Relaxed structures from a DFT study of the reaction SiH3N(CH3)2* → SiH2N(CH3)2* + H* on Si-terminated TaSi2(10-12) precovered with 3.9 N(CH3)2 per nm²

They can include metastable forms and reference structures, such as a clean host or a free molecule. Learned potentials proposed many of the starting structures, and made any amorphous part.

A slab (C12H36N6Si60Ta27), relaxed in rev-vdW-DF2 with the first 45 atoms held:
141
Lattice="14.3049 0 0 -4.6427 10.6756 0 0 0 25" pbc="T T F"
Si 10.787 1.638 6
Si 6.519 2.264 6.038
Si -0.298 5.197 6
Si 9.74 5.822 6.038
Si 2.923 8.755 6
Si -1.344 9.381 6.038
Si 13.721 0.529 6.488
Si 2.636 4.087 6.488
Si 5.857 7.646 6.488
Ta 8.317 0.564 6.88
Si 4.068 1.101 6.86
Ta 11.538 4.123 6.88
Si 7.289 4.66 6.86
Ta 0.454 7.681 6.88
Si 10.509 8.218 6.86
Ta 0.257 3.004 7.31
Ta 3.478 6.563 7.31
Ta 6.698 10.121 7.31
Ta 1.67 0.107 7.74
Ta 4.891 3.665 7.74
Ta 8.112 7.224 7.74
Si 9.069 3.049 7.759
Si -2.015 6.607 7.759
Si 1.205 10.166 7.759
Si 12.182 1.921 8.132
Si 1.098 5.48 8.132
Si 4.319 9.038 8.132
Si 6.761 2.045 8.581
Si 2.493 2.671 8.62
Si 9.981 5.604 8.581
Si 5.714 6.229 8.62
Si -1.103 9.162 8.581
Si 8.935 9.788 8.62
Si 9.695 0.936 9.069
Si -1.389 4.494 9.069
Si 1.831 8.053 9.069
Si 0.042 1.508 9.442
Si 3.263 5.067 9.442
Si 6.483 8.625 9.442
Ta 4.291 0.971 9.461
Ta 7.512 4.53 9.461
Ta 10.733 8.088 9.461
Ta 10.536 3.411 9.891
Ta -0.548 6.97 9.891
Ta 2.672 10.528 9.891
Ta 11.95 0.512 10.306
Si 5.038 3.443 10.294
Ta 0.858 4.078 10.285
Si 8.274 7.031 10.312
Ta 4.087 7.644 10.29
Si -2.825 10.551 10.302
Si 8.181 2.31 10.706
Si 11.394 5.878 10.7
Si 0.316 9.438 10.694
Si 2.682 2.47 11.215
Si 12.779 3.074 11.167
Si 1.701 6.633 11.162
Si 4.908 10.198 11.182
Si 5.891 6.064 11.32
Si 9.145 9.597 11.274
Si 5.667 1.359 11.725
Si 8.919 4.911 11.738
Si -2.205 8.479 11.714
Ta 0.303 1.4 11.998
Ta 3.505 4.98 12.027
Ta 6.742 8.546 11.985
Si 10.341 1.9 12.167
Si -0.706 5.43 12.199
Si 2.494 9.029 12.212
Ta 6.508 3.808 12.336
Ta 3.282 0.253 12.38
Ta 9.778 7.359 12.355
Ta 7.928 0.845 12.849
Ta 0.058 7.965 12.776
Si 12.157 0.366 12.934
Si 1.123 3.869 12.895
Ta 11.182 4.381 12.86
Si 4.323 7.469 12.905
Si 4.086 2.698 13.168
Si -3.689 9.77 13.225
Si 7.401 6.319 13.312
Si 8.743 3.241 13.566
Si -2.2 6.838 13.602
Si 0.864 10.345 13.55
Si 13.019 2.692 13.762
Si 1.766 6.258 13.797
Si 5.08 9.733 13.824
N 6.598 0.449 14.808
N 10 3.806 14.813
H 10.364 1.735 15.045
H 5.829 2.427 14.95
H 9.654 5.857 15.136
N 7.248 6.343 15.061
H 5.874 4.759 15.184
H 8.274 8.174 15.224
H 2.63 9.167 15.248
H 3.543 4.563 15.319
H 13.948 0.426 15.414
N -0.85 2.475 15.451
N 2.029 6.008 15.51
H 4.351 7.488 15.537
N 5.437 9.296 15.523
C 6.147 1.605 15.601
C 10.287 2.634 15.665
C 9.936 4.972 15.703
H -1.154 4.536 15.778
C 6.597 5.29 15.822
C 2.39 10.099 15.772
H 11.46 0.177 15.863
C 7.901 7.364 15.869
C -0.146 1.332 16
H 0.954 1.482 16
H 0.56 7.431 16
C 2.956 5.064 16.101
H 10.935 5.143 16.137
H 6.991 1.963 16.218
H 11.231 2.773 16.208
H 7.305 4.539 16.223
C 4.768 8.228 16.237
H 5.308 1.326 16.265
C -0.665 3.671 16.254
H 3.278 10.463 16.308
H 9.463 2.493 16.39
H 0.409 3.914 16.359
H 8.756 6.97 16.446
C 6.112 10.218 16.418
H 9.228 4.797 16.532
C 1.256 6.74 16.5
H 1.584 9.894 16.502
H 7.206 7.791 16.599
H 2.429 4.283 16.685
H 6.048 5.713 16.68
H 3.652 5.575 16.794
H 5.466 7.711 16.916
H 3.942 8.588 16.881
H 10.056 0.2 16.978
H -0.466 1.152 17.044
H 0.664 6.053 17.134
H 1.919 7.321 17.171
H 6.694 9.659 17.174
H -1.082 3.538 17.273
